First-principles data

Calculations on the etch step *GaF2 + HCl(g) → *GaF2-Cl + H (on 1 N) (HCl splitting its H-Cl bond) on GaN(0001), with three F for every four top Ga atoms (periodic surface cell, 1.05 nm² in area) with RPBE//r2SCAN+rVV10 (remark: not checked against measurements; other bonds change too; the polar slab has an unscreened field) yield a product energy with respect to the separated reactants of -0.27 eV.

Calculations on Rh(CH2CHCH)(CO)2* → Rh(CO)2* + CH2CHCH* on Al/Rh-terminated RhAl(110) with rev-vdW-DF2 (remark: the saddle has no imaginary mode on a rigid slab) yield a transition-state Rh–C bond length for the bond being broken of 2.90 angstrom, a net Bader charge on the adsorbate in the activated complex of -1.70 e and an E_ZPE(TS) − E_ZPE(IS) of -0.07 eV.

Calculations on Cr adatom on a free-standing 1H-MoS2 monolayer containing a single top-layer S vacancy (where the adatom comes to rest after approaching the upper face) with r2SCAN+rVV10 yield an electrons lost by Cr according to Bader charge analysis of 0.74 e, a Hirshfeld magnetic moment of Cr of 4.12 μB, a spin moment of the whole cell (N↑ − N↓) of 4 μB and a closest Cr–Mo distance of 2.71 angstrom.

Calculations on the reaction [C4H9O3P]H* + HfI4 → [C4H9O3P]HfI3* + HI at a full inhibitor layer of butylphosphonic acid (bound by BuPO3H2 + OH* → PC4H10O3* + H2O; 3.3 per nm²), less one molecule per cell, on amorphous HfO2 with 6.7 OH/nm² (1.19 nm² of surface per supercell) with optB88-vdW//r2SCAN+rVV10 (remark: not checked against measurements; one patch of a glass that a learned potential made) yield a transition-state energy referenced to the reactants at infinite separation of -0.66 eV, an energy barrier with respect to the adsorbed state of 0.89 eV, a reaction energy with the products still adsorbed, referenced to the separated reactants of -2.03 eV and a net reaction energy with reactants and products at infinite separation of -1.23 eV.

With DFT-HSE06, we obtain for B4-type AlN with 25% of its cation sites occupied by B, columnar dopant ordering along the c axis (Al36B12N48 cell at its equilibrium lattice parameters) a piezoelectrically stiffened longitudinal sound velocity along the c axis of 11.07 km/s.

With r2SCAN on HSE06 geometries, we obtain for a Zr-site vacancy in zircon-type ZrSiO4 (q = -3, S = 1/2, approximate Cs symmetry) (remark: this charge is never the stable one; the state is in doubt) a total spin population on the O atoms of 1.02 electrons, a total spin population on the Si atoms of -0.01 electrons and a total spin population on the Zr atoms of -0.01 electrons.

Calculations on C2H5(ads) on Co(0001) (slab area 0.85 × 10⁻¹⁴ cm² per cell) with optB88-vdW//rev-vdW-DF2 (remark: not checked against measurements) yield an adsorbate formation energy averaged over the layer, 1.2 nm⁻², with chemical potentials set by CH4(g) and H2(g) of 1.09 eV, an adsorbate formation energy averaged over the layer, 2.4 nm⁻², with chemical potentials set by CH4(g) and H2(g) of 1.08 eV, an adsorbate formation energy averaged over the layer, 3.5 nm⁻², with chemical potentials set by CH4(g) and H2(g) of 1.09 eV, an adsorbate formation energy averaged over the layer, 4.7 nm⁻², with chemical potentials set by CH4(g) and H2(g) of 1.10 eV, an adsorbate formation energy averaged over the layer, 5.9 nm⁻², with chemical potentials set by CH4(g) and H2(g) of 1.25 eV and an adsorbate formation energy averaged over the layer, 8.2 nm⁻², with chemical potentials set by CH4(g) and H2(g) of 1.52 eV.

Calculations on an isolated system of one neutral scandium atom and one neutral selenium atom (lowest electronic state found, relative to the separated-atom limit) with scalar-relativistic LDA (remark: not checked against measurements) yield a two-body interaction energy at 1.2 Å separation of 46.14 eV, a two-body interaction energy at 1.3 Å separation of 29.54 eV, a two-body interaction energy at 1.4 Å separation of 18.23 eV, a two-body interaction energy at 1.5 Å separation of 9.930 eV, a two-body interaction energy at 1.6 Å separation of 4.218 eV and a two-body interaction energy at 1.8 Å separation of -2.309 eV.

Calculations on Si3H8* + F* → SiH3SiH2SiH2* + HF* on Si-terminated NbSi2(10-12) with RPBE//rev-vdW-DF2 (remark: a lower path, on which other bonds change too, may exist; only an estimate, as no saddle converged) yield an activation energy relative to the separately adsorbed reactants of 1.58 eV.

Calculations on the reaction in which H3PO4 in water splits the Si–N bond of SiH-NH at one vertex of a Si4(NH)6 cage mimicking silicon nitride (all other vertices bearing H) (microsolvated by 3 additional H2O, c(etchant) = 1 mol/L, direct path without an adduct) with LC-ωPBE-D3(BJ)/SMD//B3LYP-D4 (remark: this method missed its lab check; ωB97M-V's Si-N barriers are far below those from measured etch rates) yield a ΔG‡ at 25 °C (maximum rise in G from the reactants or any prior minimum) of 14.4 kJ/mol and a log10(k_Eyring/s⁻¹) per bond at 25 °C with 1 mol/L etchant of 10.3.

With r2SCAN+rVV10//rev-vdW-DF2, we obtain for D022 NbAl3 (I4/mmm) an enthalpy of formation at 298 K (harmonic approximation) of -0.477 eV atom⁻¹.

With ωB97X-D3(BJ), we obtain for gaseous OsO (name: osmium monoxide) (remark: a ground state's spin is unsure; lacks the spin-orbit correction) a zero-point energy EZP of 0.066 eV and a harmonic vibrational wavenumber of 1059 cm-1.

With LAK on r2SCAN geometries, we obtain for a Zn atom (bonded to 4 O; 3.85 Å from the defect) at an O vacancy holding one H (charge +1; as H on metal; the missing O was bonded to 2 Ga and 1 Zn; nearest metals Zn at 1.9 Å, Ga at 1.9 Å, Ga at 1.9 Å, Ga at 3.2 Å and Ga at 3.4 Å) in amorphous In-Ga-Zn oxide (In:Ga:Zn = 1:1:4) (remark: such values missed their lab check; a learned potential made the glass) a C_Q (e²qQ/h) of ⁶⁷Zn of 18.0 MHz.

With DFT-PBEsol, we obtain for Cu (100) (Fm-3m) (no reconstruction) (remark: not checked against measurements) a surface formation energy of 1.8 J m⁻². When it is measured, the surface energy is 1.7 J/m² (single crystal, (100) face, 300 K).

With TASK on r2SCAN geometries, we obtain for InGaZnO4 (R3m) with H on 6.25% of the O sites (3.1×10²¹ cm⁻³) (crystal with Ga and Zn in separate layers, periodic array of neutral dopants, site beside 1 Ga and 3 Zn, at the undoped r2SCAN lattice, no spin-orbit coupling) (remark: not checked against measurements) a no. of mobile electrons per dopant atom of 1.

With DFT-PBEsol, we obtain for the band of the Hf-Cl stretch of Cl bonded to Hf (one mode per cell) at the reacting site after the step N-H* + HfCl4 → N-HfCl3* + HCl on (10-10) face of AlN whose topmost Al atoms each carry one NH2 and whose topmost N atoms each carry one H (computational cell 0.9 nm² in area) (remark: the product may have lower forms) a d_avg of the bonds involved in the stretching mode of 2.346 angstrom.

With LAK on r2SCAN geometries, we obtain for bismuth-doped SnO2 (space group P42/mnm) with 6.25% of the tin substituted (1.7×10²¹ dopant atoms/cm³) (regularly spaced neutral dopants, constrained to the pristine r2SCAN cell, no SO coupling) (remark: not checked against measurements; its carriers are neither clearly free nor bound) a calculated mean energy of the majority-spin Bi s level in the gap (above the valence band edge) of 1.46 eV, a calculated bottom of the majority-spin Bi s level in the gap (above the valence band edge) of 0.970 eV, a calculated top of the majority-spin Bi s level in the gap (above the valence band edge) of 1.59 eV, a filling of the majority-spin Bi s level in the gap of 99 % and a share on Bi of the majority-spin Bi s level in the gap of 32 %.

With DFT-r2SCAN, we obtain for an O atom (bonded to 2 In and 2 Ga; 2.96 Å from the defect) at an O vacancy (charge 0; the missing O was bonded to 1 In, 1 Ga and 1 Zn; nearest metals Ga at 1.8 Å, In at 2.1 Å, Zn at 2.4 Å, Ga at 2.8 Å and Ga at 3.2 Å) in amorphous InGaZnO4 (remark: such values missed their lab check; a learned potential made the glass; it may ionize in a larger cell) a NQCC C_Q for ¹⁷O of 2.20 MHz and an electric field gradient asymmetry parameter of 0.37.

Calculations on interstitial H in amorphous In-Zn oxide (In:Zn = 1:5) (charge +1, as a hydroxyl whose O is bonded to Zn at 2.00 Å, Zn at 2.00 Å, Zn at 2.02 Å, with the next O 1.54 Å from H) with DFT-r2SCAN (remark: a learned potential made the glass; this method's wavenumbers just missed their lab check) yield an ω(O-H), harmonic stretch of 2591 cm-1, a d_O-H of 1.022 angstrom and a net charge on H by Bader partitioning of 0.62 e.

Calculations on a TiO2/HfO2 superlattice (rutile phase, (110) stacking) (2/2 cation-plane stacking, stress-free, P-1 symmetry, parent rutile axes (a ≤ b)) with DFT-PBEsol (remark: the same calculation in PBEsol on the r2SCAN+rVV10 structure missed its lab check) yield a high-frequency dielectric constant along a of 5.33, a relative permittivity at optical frequencies for E ∥ b of 5.29 and an optical permittivity ε∞ along c of 6.26.

Calculations on an isolated pair of neutral He and Mn atoms (lowest electronic state found, the interaction energy over the bare nuclei's repulsion) with scalar-relativistic r2SCAN (remark: not checked against measurements) yield a screening function at r = 3.25 Å of 0.000250.

With transition-state theory on ωB97M-V//r2SCAN+rVV10, we obtain for the reaction Ge2H6 → GeH2(GeH3)* + H* (opening one of the surface's Si-Si bonds) on Si(100)-(2×1), with one Cl on each dimer atom (1.18 nm² cell, gas at 10 Pa) (remark: r2SCAN+rVV10 missed its lab check on sticking probabilities; a lower path may exist; with estimated vibrations) a log10 of the rate constant from the adsorbed state in s⁻¹ at 250 °C of -10.5.

With DFT-HSE06, we obtain for a complex of one oxygen vacancy and added NH near the boundary between an amorphous SiO2 film and the underlying amorphous InGaZnO4 (atomistic model 2) (a-InGaZnO4 side of interface 1, d = 6.6 Å) (remark: one site in one model; a nearby site is lower; a lower state of another sort isn't counted; a lower structure may be missing; the passivant doesn't stay bonded at the defect; not checked against measurements) a passivation energy E_pass with N2 and H2 molecules as atom reservoirs, negative for exothermic, at mid-gap EF of amorphous InGaZnO4 of -0.34 eV and a passivation reaction energy (negative if exothermic) from NH3, releasing H2, Fermi level at mid-gap of amorphous InGaZnO4 of 0.78 eV.

With RPBE//rev-vdW-DF2, we obtain for Ir(211) with adsorbed N2 (remark: the same calculation in rev-vdW-DF2 missed its lab check on binding energies) a harmonic free energy of adsorption at 10 Pa and 200 °C of 0.48 eV, a harmonic free energy of adsorption at 10 Pa and 300 °C of 0.69 eV and a harmonic free energy of adsorption at 10 Pa and 400 °C of 0.91 eV.

With HSE06 ΔSCF on r2SCAN+rVV10 geometries, we obtain for a C atom (in a molecule with no bond to the surface; bonded to 3 H and O; one of 3 alike) of intact adsorbed Si(nPr)(OMe)3 on amorphous SiO2 with 4.1 Si-CH3 per nm² (coverage 0.69 per nm²) (remark: its lab check passed, but had no case like this; one small patch, and a learned potential made the glass) an EB(C 1s) (adsorbate-free surface E_vac = 0, calibrated to one experimental line) of 291.44 eV.

With DFT-r2SCAN, we obtain for P at an interstitial site in AlNi (Pm-3m) (another low-lying interstitial site, phosphorus adjacent to 4 nickel and 2 aluminum atoms, 1.41 Å from the nearest nickel position in the perfect crystal) a QTAIM atomic charge q(P) of -1.51 e and a phosphorus atomic volume V from Bader partitioning of 16.6 Å3.

With r2SCAN+rVV10, we obtain for wurtzite GaN co-doped with Zn (25% of cation sites) and Nb (12.5% of cation sites) (fully relaxed, single Ga30Zn12Nb6N48 SQS) a mass density of 6.017 g cm⁻³, an effective polar phonon frequency for E ⊥ c of 511 cm-1 and an effective polar phonon frequency along c of 469 cm-1.

With r2SCAN+rVV10, we obtain for the removal of one surface atom as H2O(g) on initially clean rutile TiO2(110) with 5.2 adsorbed HBr molecules per nm² (periodic surface cell, 1.15 nm² in area) (remark: not checked against measurements; an upper bound; sensitive to the slab's thickness) an energy required for removal at the least strongly held site found, any ligands being taken from the surface of 2.21 eV.

Calculations on an isolated system of one neutral iron atom and one neutral yttrium atom (lowest electronic state found, relative to the separated-atom limit) with scalar-relativistic MP2 (remark: not checked against measurements; less sure, as one determinant describes the pair poorly; far from CCSD(T), as second order isn't enough) yield a two-body interaction energy at 1.4 Å separation of 5.493 eV, a two-body interaction energy at 1.5 Å separation of 1.372 eV and a two-body interaction energy at 1.8 Å separation of -2.135 eV.

With CCSD(T)//ωB97X-D3(BJ), we obtain for gaseous IrH (name: iridium monohydride) (remark: not checked against measurements) a first vertical ionization energy of 8.74 eV and an adiabatic ionization energy of 8.74 eV.

Calculations on polar orthorhombic (Pca21) HfO2 with La on 3.12% of the cation sites and Ta on 3.12% of the cation sites (stress-free, one quasi-random Hf30LaTaO64 cell, uniform polarization reversal with the polar and spacer layers swapping roles) with r2SCAN+rVV10 (remark: this method missed its lab check; another path to the same state is lower; real films switch at far lower fields) yield an intrinsic coercive field for forward switching, from the steepest slope of the energy path of 14.4 MV/cm and a backward-switching intrinsic Ec, from the steepest gradient of the energy–polarization path of 15.5 MV/cm.

Calculations on an isolated system of one neutral boron atom and one neutral argon atom (lowest electronic state found, relative to the separated-atom limit) with scalar-relativistic ωB97M-V (remark: not checked against measurements) yield a two-body interaction energy at 2.2 Å separation of 0.518 eV, a two-body interaction energy at 2.4 Å separation of 0.270 eV, a two-body interaction energy at 2.6 Å separation of 0.127 eV, a two-body interaction energy at 2.8 Å separation of 0.049 eV and a two-body interaction energy at 3 Å separation of 0.010 eV.